Simulation summary

| Crystal | Space group | System | Theory | Remark | Result |
|---|---|---|---|---|---|
| loss of one F atom from adsorbed MoF₅ to the Mo(110) surface, leaving MoF₄* and F*, at a boron precoverage of 23.2 atoms per nm² | - | surface cell area 1.12 nm² | rev-vdW-DF2 | this method missed its lab check on clean surfaces' barriers; an adsorbed state may be short-lived; a ligand has nearly left the adsorbed molecule; the saddle has no imaginary mode on a rigid slab | reverse reaction barrier with respect to separately adsorbed products 1.37 eV |
| β-Ga₂O₃ | C2/m, monoclinic | point defect V_{Ga}, on Ga bonded to 4 O at 1.84 Å on average, magnetization 1 μB per cell at charge -2 and 0 μB per cell at charge -3, not the lowest-energy form at charge -3 | DD-r2SCAN | one charge is never the lowest (negative U); an unsure charge correction; the host also self-traps holes; such values missed their lab check | vertical transition energy for radiative hole capture, initial charge state -3 1.87 eV; optical ionization energy (vertical) for hole detrapping from charge -2 4.59 eV |